Computed values

DFT-r2SCAN predicts that Ba5Mg3 (space group P4/mmm) has a bulk modulus of 13 GPa.
DFT-r2SCAN gives ordered Hf$_{0.875}$Ti$_{0.125}$O$_2$ (space group P-1, #2) a bulk modulus of 203 GPa.
DFT-r2SCAN predicts that Ba2Cu6GaSi (space group R-3m) has a bulk modulus of 72 GPa.
DFT-r2SCAN gives Sc$_2$RhCuAl$_4$ (space group Amm2, #38) a bulk modulus of 112 GPa.
r2SCAN+U predicts that ZnCrSnF$_6$ (space group Cc, #9) has a bulk modulus of 25 GPa.
DFT-r2SCAN gives KBC$_9$N$_3$F$_5$ (space group P2$_1$/c, #14) a bulk modulus of 11 GPa.
DFT-r2SCAN gives Ti$_5$Ru$_4$Cu (space group P4/mmm, #123) a bulk modulus of 206 GPa.
r2SCAN+U predicts that GdVO$_3$ (space group P-1, #2) has a bulk modulus of 161 GPa.
DFT-r2SCAN gives Ba(NO$_2$)$_2$·H$_2$O (space group P6$_5$, #170) a bulk modulus of 29 GPa.
DFT-r2SCAN gives Ba4PtSi3 (space group Pmm2) a bulk modulus of 33 GPa.
DFT-r2SCAN predicts that Ti3V2Al3 (space group Immm) has a bulk modulus of 118 GPa.
DFT-r2SCAN gives Pt$_3$Si (space group C2/m, #12) a bulk modulus of 219 GPa.
r2SCAN+U gives MgIn$_2$VF$_6$ (space group Fm-3m, #225) a bulk modulus of 79 GPa.
DFT-r2SCAN predicts that WZn$_6$ (space group Fm-3m, #225) has a bulk modulus of 115 GPa.
DFT-r2SCAN predicts that Hf$_3$SiO$_8$ (space group P-43m, #215) has a bulk modulus of 253 GPa.
DFT-r2SCAN gives Ca2Y2Zn3 (space group R-3m) a bulk modulus of 38 GPa.
DFT-r2SCAN gives Pd$_2$AuIn (space group P4/mmm, #123) a bulk modulus of 154 GPa.
DFT-r2SCAN gives trigonal YOF a bulk modulus of 146 GPa.
DFT-r2SCAN gives Sc$_3$PtGaAl$_2$Ge$_2$ (space group Amm2, #38) a bulk modulus of 112 GPa.
DFT-r2SCAN gives CrMnFe$_2$ (space group F-43m, #216) a bulk modulus of 118 GPa.
r2SCAN+rVV10 predicts that SrGeSe2 (space group Pmc21) has a bulk modulus of 43 GPa.
DFT-r2SCAN predicts that V$_2$MoB$_2$ (space group P4/mbm, #127) has a bulk modulus of 283 GPa.
r2SCAN+rVV10 predicts that CaMgP$_2$Se$_6$ (space group R3, #146) has a bulk modulus of 25 GPa.
r2SCAN+U gives CsVHP3O10 (space group No. 15) a bulk modulus of 56 GPa.